Formula, Symmetry, Case, Method, Remark, Result
Zr3Ge2SiN8, Imm2, "Nb substituting for Zr (6-fold site), 1 in 6", PBEsol, -, "cell parameter a 5.888 Å; length of lattice vector b 6.130 Å; unit cell dimension c 9.107 Å; doped-site bond distance d_avg, averaged over the 6 nearest neighbours 2.131 Å; volume change per atom -0.837 %"
orthorhombic Ca2GaRh4Sn3, #21, "Pb-on-Sn substitution (Pb_Sn) (4-fold site), 1 of 9 replaced", r2SCAN, -, "cell parameter a 6.226 Å; length of lattice vector b 6.224 Å; unit cell dimension c 10.68 Å; doped-site bond distance d_avg, averaged over the 4 nearest neighbours 2.636 Å; volume change per atom 0.648 %"
monoclinic cesium hexachlorotantalate, #12, -, HSE06, -, cell parameter a 10.77 Å; length of lattice vector b 7.734 Å; unit cell dimension c 8.370 Å; mass density 3.033 g/cc; ⟨d_NN⟩ 2.522 Å; avg. distance from Ta to its 6 NNs 2.352 Å
monoclinic Ag2In3Sn2, #12, -, r2SCAN, -, cell parameter a 5.629 Å; length of lattice vector b 3.249 Å; unit cell dimension c 18.43 Å; mass density 7.917 g/cc; ⟨d_NN⟩ 3.063 Å; lattice parameter β (conventional cell) 96.94 °
CaCl4CsRb, -, "thin film exposing the (100) face, thickness: approx. 8 Å", PBEsol, -, cell parameter a 5.301 Å; length of lattice vector b 16.67 Å; ⟨d_NN⟩ 2.840 Å; z_max − z_min of the atomic positions 5.769 Å
monoclinic Hf4Pd3Rh, #6, "Zn-on-Pd substitution (Zn_Pd) (site 2 of 3), 1 of 12 replaced", r2SCAN, -, "cell parameter a 5.423 Å; length of lattice vector b 4.399 Å; unit cell dimension c 6.123 Å; doped-site bond distance d_avg, averaged over the 11 nearest neighbours 2.888 Å; volume change per atom -0.132 %"
monoclinic strontium dialuminate, #15, "As-on-O substitution (As_O) (site 1 of 4), 1 of 28 replaced", r2SCAN, -, "cell parameter a 13.42 Å; length of lattice vector b 9.167 Å; unit cell dimension c 5.508 Å; doped-site bond distance d_avg, averaged over the 2 nearest neighbours 2.292 Å; volume change per atom 4.029 %"
C40 NbSi2, P6222, "Sc substituting for Nb, 11.1% Sc", r2SCAN, -, "cell parameter a 4.806 Å; unit cell dimension c 6.615 Å; doped-site bond distance d_avg, averaged over the 10 nearest neighbours 2.740 Å; volume change per atom 1.094 %"
Rh8Pt, -, "(110) film, about 11 Å thick ({100} on the underlying cubic axes)", PBEsol, -, cell parameter a 3.794 Å; length of lattice vector b 11.39 Å; ⟨d_NN⟩ 2.632 Å; z_max − z_min of the atomic positions 9.362 Å
orthorhombic AlGeO5Y, #55, "N-on-O substitution (N_O) (next to 2 Ge), 1 of 20 replaced", r2SCAN, -, "cell parameter a 7.194 Å; length of lattice vector b 8.383 Å; unit cell dimension c 5.646 Å; doped-site bond distance d_avg, averaged over the 2 nearest neighbours 1.918 Å; volume change per atom 0.529 %"
trigonal Cu2Sb4Sr3Zn2, #164, "Hg-on-Zn substitution (Hg_Zn), 1 of 6 replaced", r2SCAN, -, "cell parameter a 4.536 Å; unit cell dimension c 16.58 Å; doped-site bond distance d_avg, averaged over the 4 nearest neighbours 2.868 Å; volume change per atom 0.965 %"
TiS, P63/mmc, "P substituting for S, 1 in 18", r2SCAN, -, "cell parameter a 3.275 Å; unit cell dimension c 6.407 Å; doped-site bond distance d_avg, averaged over the 6 nearest neighbours 2.470 Å; volume change per atom 0.330 %"
D019 Fe3Ge, #194, "Mn-on-Ge substitution (Mn_Ge), 1 of 6 replaced", PBEsol, doubtful, "cell parameter a 5.039 Å; unit cell dimension c 4.105 Å; doped-site bond distance d_avg, averaged over the 12 nearest neighbours 2.511 Å; volume change per atom -1.590 %"
rhombohedral Ge2IrNiSi2, #166, "Al-on-Ge substitution (Al_Ge), 1 of 8 replaced", r2SCAN, -, "cell parameter a 3.987 Å; unit cell dimension c 19.82 Å; doped-site bond distance d_avg, averaged over the 4 nearest neighbours 2.459 Å; volume change per atom -0.379 %"
La2S3, C2/m, "Bi substituting for S (site 2 of 2), 16.7% Bi", HSE06, -, "cell parameter a 7.333 Å; length of lattice vector b 12.87 Å; unit cell dimension c 7.309 Å; doped-site bond distance d_avg, averaged over the 4 nearest neighbours 3.409 Å; volume change per atom 3.815 %"
tetragonal SiS2, I-42d, "Pd substituting for Si, 1 in 8", r2SCAN, -, "cell parameter a 5.667 Å; unit cell dimension c 8.461 Å; doped-site bond distance d_avg, averaged over the 4 nearest neighbours 2.286 Å; volume change per atom 1.639 %"